{"formula": "In2Si2O7", "sg": "Fd-3m", "case": "Fe substituting for In, 1 in 8", "xc": "r2SCAN", "substitution energy [eV]": 0.80}
{"formula": "L1₁-ordered CuPt", "case": "point defect Bi_Cu, 1 in 16", "xc": "r2SCAN", "substitution energy [eV]": 1.10}
{"formula": "ordered Hf0.4Zr0.6Se2", "sg": "P-1", "case": "point defect As_Se (site 3 of 5), 1 in 20", "xc": "PET-OMAD-S+D3(BJ) (machine-learned potential)", "substitution energy [eV]": 1.83}
{"formula": "Ca2PtAu", "sg": "P4/mmm", "case": "Pd substituting for Au, 1 in 8", "xc": "HSE06", "substitution energy [eV]": -0.14}
{"formula": "ZrSc3", "sg": "P-6m2", "case": "point defect Nb_Zr, 1 in 9", "xc": "SevenNet-0 (machine-learned potential)", "substitution energy [eV]": 0.20}
{"formula": "Al5Ti", "sg": "C2/m", "case": "point defect Ge_Al (site 1 of 3), 1 in 30", "xc": "HSE06", "substitution energy [eV]": 0.16}
{"formula": "tellurium(VI) oxide", "case": "point defect Cl_O in a sheet, 1 in 24", "xc": "SevenNet-0 (machine-learned potential)", "substitution energy [eV]": 1.02}
{"formula": "beryllium diphosphide", "sg": "C2/c", "case": "point defect In_P (site 2 of 5), 1 in 32", "xc": "SevenNet-l3i5 (machine-learned potential)", "substitution energy [eV]": 1.39}
{"formula": "SnGe8Si3", "sg": "P3m1", "case": "P substituting for Ge (site 1 of 8), 1 in 32", "xc": "LDA", "remark": "doubtful: it includes the strain energy of another functional's geometry", "substitution energy [eV]": 0.32}
{"formula": "AlCuNiCo", "sg": "F-43m", "case": "point defect Sn_Al, 1 in 8", "xc": "LDA", "remark": "doubtful: it includes the strain energy of another functional's geometry", "substitution energy [eV]": 0.95}
{"formula": "Ni7Fe2", "sg": "P-31m", "case": "point defect Pd_Ni (next to 6 Fe and 6 Ni), 1 in 21", "xc": "HSE06", "substitution energy [eV]": -0.12}
{"formula": "Sc7Si2Te2", "sg": "Imm2", "case": "point defect P_Te (7-fold site), 1 in 6", "xc": "SevenNet-l3i5 (machine-learned potential)", "substitution energy [eV]": -0.61}
{"formula": "Ti5Se4", "sg": "I4/m", "case": "point defect Mg_Ti (12-fold site), 1 in 15", "xc": "r2SCAN", "substitution energy [eV]": 1.26}
{"formula": "La5Si3O", "sg": "P63/mcm", "case": "B substituting for O, 1 in 4", "xc": "r2SCAN", "substitution energy [eV]": 6.91}
{"formula": "Zr2InGa2", "sg": "P4/mbm", "case": "Pb substituting for Ga, 1 in 12", "xc": "PET-MAD-S 1.6 (machine-learned potential)", "substitution energy [eV]": 1.78}
{"formula": "In5GaP4As2", "sg": "P-4m2", "case": "Mg substituting for In (next to 2 As and 2 P), 1 in 10", "xc": "rMS-RPBEl", "remark": "doubtful: it includes the strain energy of another functional's geometry", "substitution energy [eV]": 0.03}
{"formula": "Au2Nb3", "sg": "I4/mmm", "case": "point defect As_Au, 1 in 10", "xc": "PBEsol", "substitution energy [eV]": 0.04}
{"formula": "CuCoRhIr", "sg": "P3m1", "case": "point defect Ni_Co, 1 in 9", "xc": "PBEsol", "substitution energy [eV]": 0.15}
{"formula": "Pt2Sc2Ba", "sg": "I4/mmm", "case": "point defect Zr_Sc, 1 in 10", "xc": "r2SCAN+SOC", "remark": "doubtful: it includes the strain energy of another functional's geometry", "substitution energy [eV]": 0.53}
{"formula": "Sr2PtPd3Ga4", "sg": "P-4m2", "case": "Pb substituting for Ga (site 1 of 3), 1 in 16", "xc": "HSE06", "substitution energy [eV]": 0.65}
{"formula": "Zr3TaWC5", "sg": "R3m", "case": "V substituting for Zr (site 3 of 3), 1 in 12", "xc": "r2SCAN", "remark": "doubtful: the result may have an error that comes from the set-up or the analysis", "substitution energy [eV]": 1.35}
{"formula": "Si8C7Ge", "sg": "Amm2", "case": "point defect B_C (site 1 of 4), 1 in 14", "xc": "optB88-vdW", "remark": "doubtful: it includes the strain energy of another functional's geometry", "substitution energy [eV]": 0.99}
{"formula": "Ga4NP3", "sg": "Pmm2", "case": "point defect Se_P (site 2 of 2), 1 in 12", "xc": "BEEF-vdW", "remark": "doubtful: it includes the strain energy of another functional's geometry", "substitution energy [eV]": 0.18}
{"formula": "Sn3Ge3Si8", "sg": "R3m", "case": "point defect As_Ge (site 3 of 3), 1 in 9", "xc": "HSE06", "remark": "doubtful: it includes the strain energy of another functional's geometry", "substitution energy [eV]": 0.67}